DFT results

| formula | system | functional | remark | result |
|---|---|---|---|---|
| (0001) surface of AlN, hydrogen-terminated away from the reaction site | reaction OH* + H* → H2O(g) (recombinative desorption) at two neighbouring top atoms (Al-OH and Al-H), 0.75 ML H coverage, 1.00 nm² surface cell | transition-state theory on rev-vdW-DF2//r2SCAN+rVV10 | r2SCAN+rVV10 missed its lab check on barriers; a higher saddle may lie on the way; the products lie above the transition state | log10 of the rate constant of crossing the barrier in s⁻¹ (1100 °C) 5.3; log10 of the rate constant of crossing the barrier in s⁻¹ (1350 °C) 6.5; log10 of the rate constant of crossing the barrier in s⁻¹ (1600 °C) 7.3 |
| Si(100)-(2×1), with one H on each dimer atom | reaction Si-H* + Y(MeCp)3 → Si-Y(MeCp)2* + MeCpH (ligand exchange on a hydrogen-ended surface), 1.18 nm² cell | transition-state theory on rev-vdW-DF2//r2SCAN+rVV10 | not checked against measurements; the products lie above the transition state | log10 of the rate constant of crossing the barrier in s⁻¹ (from the adsorbed state, 100 °C) -0.9; log10 of the rate constant of crossing the barrier in s⁻¹ (from the adsorbed state, 200 °C) 1.8; log10 of the rate constant of crossing the barrier in s⁻¹ (from the adsorbed state, 300 °C) 3.6; log10 of the rate constant of crossing the barrier in s⁻¹ (from the adsorbed state, 400 °C) 4.8 |
| hydroxylated α-cristobalite SiO2(101) with 4.9 single silanols per nm² | reaction O-V(NMe2)3* → O-V(NMe2)(NMeCH2)* + HNMe2 (hydrogen transfer between ligands; following O-H* + V(NMe2)4 → O-V(NMe2)3* + HNMe2; the grafted V is bonded to one O of the surface), 1.63 nm² slab cell | transition-state theory on HSE06-D3(BJ)//r2SCAN+rVV10 | not checked against measurements; the reference surface isn't in its lowest form | log10 of the rate constant of crossing the barrier in s⁻¹ (from the start of the path, 100 °C) -8.7; log10 of the rate constant of crossing the barrier in s⁻¹ (from the start of the path, 200 °C) -4.2; log10 of the rate constant of crossing the barrier in s⁻¹ (from the start of the path, 300 °C) -1.3; log10 of the rate constant of crossing the barrier in s⁻¹ (from the start of the path, 400 °C) 0.8 |
| fluorinated (111)-oriented slab of bixbyite In2O3 with 3.4 × 10¹⁴ fluorine atoms per cm² | ligand transfer F* + SiCl3(CH3) → Cl* + SiFCl2(CH3), which hands Cl to a top In atom (originally bonded to 3 O and 3 F), lateral cell area of 1.78 nm² | transition-state theory on rev-vdW-DF2//r2SCAN+rVV10 | r2SCAN+rVV10 missed its lab check on barriers; the reagent may bind far more strongly at the surface's O | log10 of the rate constant of crossing the barrier in s⁻¹ (from the adsorbed state, 150 °C) 1.1; log10 of the rate constant of crossing the barrier in s⁻¹ (from the adsorbed state, 250 °C) 3.1; log10 of the rate constant of crossing the barrier in s⁻¹ (from the adsorbed state, 350 °C) 4.4 |